{"formula": "gaseous GeF2(OH)", "case": "name: difluoro(hydroxo)germanium", "xc": "ωB97X-D3(BJ)", "Hirshfeld spin on the coordinated OH group": 0.15}